Ag1 Si2 Sr1 Zn1 (I$\bar{4}$m2, No. 119) by r2SCAN+D3(BJ) → density of states N(E) averaged over approximately E$_F$ ± 0.2 eV 0.215 states/eV per atom
Sc2AuGa3 (P3m1) by GGA-PBEsol → ΔH$_f$ -0.7 eV per atom
Hg4 Mg1 S1 Te4 (I$\bar{4}$m2, No. 119) by PET-OMAD-S (machine-learned potential) → Voigt–Reuss–Hill shear modulus 10.92 GPa, Hill Young's modulus E$_H$ 30.15 GPa, elastic stiffness c11 63.78 GPa, elastic stiffness c12 26.46 GPa, elastic stiffness c13 37.08 GPa, elastic stiffness c33 48.84 GPa
Al1 Mg2 S8 Ti3 (R$\bar{3}$m, No. 166), neutral Al on the Ti site (Al$_\text{Ti}$), 28-atom cell, from the pure elements by r²SCAN → energy of formation 0.8 eV
Cd5 Hg1 Mg2 S8 (Fmm2, No. 42) by PBEsol+D3 → directionally averaged hole effective mass (harmonic mean) 0.364 m_0
Au2 Bi1 In1 (P$\bar{6}$m2, No. 187) by TM → density of states N(E) averaged over approximately E$_F$ ± 0.4 eV 0.382 states/eV per atom
Ag5 Ga6 Mg1 (010) (C2/m, No. 12), 4.4 Å film by PET-OMAD-S (machine-learned potential) → specific surface energy 1.0 J m-2
KCuH2 (C2/m), (110) surface, 8.3 Å film by GGA-PBEsol → calculated E$_g$^dir 1.800 eV
MgHf2In3 (P4/mmm), Hg substituting for In (next to 4 Hf, 4 In and 4 Mg), 3.7% Hg by r²SCAN → density of states N(E) averaged over approximately E$_F$ ± 0.4 eV 0.474 states/eV per atom
Ge1 Si7 (P$\bar{4}$m2, No. 115), substitutional Sb impurity at the Ge site (Sb$_\text{Ge}$), 1 in 4 by PET-MAD-S 1.6 (machine-learned potential) → substitution energy E$_{sub}$ 0.7 eV
Ba4 La1 O5 (100) (I4, No. 79), 8.5 Å film by GGA-PBEsol → WF 2.4 eV
TaNb7Ru (Imm2) by PET-OMat-S (machine-learned potential) → ΔH$_f$ -0.1 eV per atom
Mo8 Nb1 W2 (C2/m, No. 12) by HSE → density of states N(E) averaged over approximately E$_F$ ± 0.4 eV 0.409 states/eV per atom
Au2 Gd1 Si2 (P4/nmm, No. 129), neutral Si vacancy (V$_\text{Si}$) (5-fold site), 30-atom cell, from the pure elements by GGA-PBEsol (remark: doubtful) → energy of formation 1.5 eV
O3 Sn2 Zn1 (Pmn2$_1$, No. 31) by r²SCAN (remark: doubtful: it includes the strain energy of another functional's geometry) → ΔH$_f$ -1.3 eV per atom
Mn4 P2 Sc1 (100) (P4$_2$/mnm, No. 136), 13.5 Å film by r²SCAN (remark: doubtful) → avg. NN distance r$_{NN}$ 2.302 Å, slab thickness between the outermost nuclei 13.12 Å, shortest nearest-neighbor distance 2.205 Å
Ge3 Hf5 (P6$_3$/mcm, No. 193), substitutional Ag impurity at the Hf site (Ag$_\text{Hf}$) (8-fold site), 1 in 20 by MS1 (remark: doubtful: it includes the strain energy of another functional's geometry) → substitution energy E$_{sub}$ 1.9 eV
Au1 Cu1 O2 (P6$_3$/mmc, No. 194) by HISS → highest spin moment of any atom 1.043 μ_B
Cd5 Mg1 S6 (R3, No. 146), neutral S vacancy (V$_\text{S}$) (site 3 of 4), 24-atom cell, from the pure elements by r²SCAN → energy of formation 3.1 eV
kesterite-type Cu2ZnGeS4, Ta at the Ge position, 1 out of 4 by GGA-PBEsol → substitution energy E$_{sub}$ -0.2 eV
Ba1 O4 Ru1 (P2$_1$/c, No. 14), substitutional S impurity at the O site (S$_\text{O}$) (site 4 of 4), 1 in 16 by HLE16 → net spin magnetization integrated over the cell 8.006 μ_B, highest spin moment of any atom 1.082 μ_B
Ce1 Mn1 Ni4 (F$\bar{4}$3m, No. 216), substitutional Er impurity at the Ce site (Er$_\text{Ce}$), 1 in 4 by GGA-PBEsol → density of states N(E) averaged over approximately E$_F$ ± 0.4 eV 1.139 states/eV per atom, spin polarization ratio near the Fermi energy -44.86 %, net spin magnetization integrated over the cell 22.84 μ_B, highest spin moment of any atom 3.785 μ_B
Ba2Cu2HfS5 (C2/m), (010) surface, 3.9 Å film by HSE → E$_{vac}$ − E$_{VBM}$ 5.4 eV
Ag1 F6 Fr2 (Fm$\bar{3}$m, No. 225), neutral interstitial Cu atom (Cu$_\text{i}$), 36-atom cell, from the pure elements by GGA-PBEsol (remark: doubtful: the cells may be in different spin or electronic states, so their differences needn't come from the stated change) → energy of formation -5.6 eV